Computed values

an isolated Au adatom at the A-type step (square microfacet) of Cu(111) was studied in transition-state theory on PBEsol with r²SCAN+rVV10's prefactor (remark: the same calculation in r2SCAN+rVV10 missed its lab check on barriers; only a scale, as the barrier is under 3 kT), where its k_terrace per path for hopping (T = 25 °C) equals 8.7e+10 s⁻¹, its k_terrace per path for hopping (T = 100 °C) equals 1.5e+11 s⁻¹, its k_terrace per path for hopping (T = 250 °C) equals 2.6e+11 s⁻¹ and its k_terrace per path for hopping (T = 400 °C) equals 3.7e+11 s⁻¹. a single Rh adatom at a B step (with a triangular microfacet), with In in every second site of its edge, of Rh(111) was studied in transition-state theory on r²SCAN+rVV10 with PBEsol's prefactor (remark: this method missed its lab check on barriers; the adatom is metastable, as it's lower once it enters or rearranges the surface; the slab's magnetism may be an artefact; the added element's arrangement is assumed), where its k_terrace per path for hopping (T = 25 °C) equals 9.4e+08 s⁻¹, its k_terrace per path for hopping (T = 100 °C) equals 4.4e+09 s⁻¹, its k_terrace per path for hopping (T = 250 °C) equals 2.6e+10 s⁻¹ and its k_terrace per path for hopping (T = 400 °C) equals 7e+10 s⁻¹.